With HISS, we obtain for an O vacancy with added H near the interface of SiO2 on the polar faces of GaN (GaN(0001)/a-SiO2, Ga face, interface 1, distance 0.7 Å into a-SiO2) (remark: one site in one model; a metastable level in HSE06; includes a wider rearrangement of the stack; the same calculation in HSE06 missed its lab check) a (0/-1) charge transition level above the VBM of GaN of 2.88 eV.
With HSE06 hybrid DFT, we obtain for V_N near the interfaces of Si3N4 on polar-terminated GaN (1.5 Å inside the a-Si3N4 layer, measured from interface 1 with the Ga-face (0001) of GaN, site bonded to 1 Ga atoms and 2 Si atoms) (remark: one site in one model; a metastable level; the defect moves or rebonds away from this site; this method missed its lab check) a (+1/0) charge transition level above the VBM of GaN of 2.58 eV, a depth of the (+1/0) level below the GaN conduction band minimum of 0.63 eV, a defect level (+1/0) above EV of a-Si3N4 of 2.09 eV, a separation between the amorphous Si3N4 conduction-band edge and the +1/0 trap level, EC − Et of 2.35 eV, a (0/-1) charge transition level above the VBM of GaN of 2.03 eV and a depth of the (0/-1) level below the GaN conduction band minimum of 1.18 eV.
Calculations on vacant N site near the boundary between Al2O3 and GaN(0001) (in GaN, 3.5 Å from interface 2 (GaN (000-1), N face, against Al2O3), 4 Ga neighbours) with HISS (remark: one site in one model; the same calculation in HSE06 missed its lab check) yield a (+1/-1) charge transition level above the VBM of GaN of 3.59 eV.
With r2SCAN meta-GGA, we obtain for an Ga3≡N• dangling bond near the Al2SiO5/GaN(0001) interface (d = 1.3 Å into GaN, interface 2: N-polar GaN(000-1)/Al2SiO5) (remark: one site in one model; the same calculation in HSE06 failed its lab check on Si and SiC) a (0/-1) charge transition level above the VBM of GaN of 0.82 eV.
With TASK, we obtain for an N vacancy near the interface of pseudomorphic Al0.5Ga0.5N on GaN(0001) (6.2 Å into the GaN from interface 2, the N face, (000-1), of GaN against Al0.5Ga0.5N, at a site bonded to 4 Ga) (remark: one site in one model; one charge is only metastable; the same calculation in HSE06 missed its lab check) a (+3/+1) charge transition level above the VBM of GaN of -0.05 eV and a (+2/+1) charge transition level above the VBM of GaN of -0.13 eV.
With HSE06 hybrid DFT, we obtain for V_N near the Al0.25Ga0.75N/GaN(0001) interface, with the Al0.25Ga0.75N pseudomorphic (GaN side of interface 1, the Ga-face (0001) of GaN facing Al0.25Ga0.75N, 4.2 Å in, 4 Ga neighbours) (remark: one site in one model; this method missed its lab check) a (+3/+1) charge transition level above the VBM of GaN of 0.47 eV, a depth of the (+3/+1) level below the GaN conduction band minimum of 2.74 eV, a (+3/+1) charge transition level above the VBM of Al0.25Ga0.75N of 0.72 eV, a depth of the (+3/+1) level below the Al0.25Ga0.75N conduction band minimum of 2.99 eV, a (+1/0) charge transition level above the VBM of GaN of 3.11 eV and a depth of the (+1/0) level below the GaN conduction band minimum of 0.11 eV.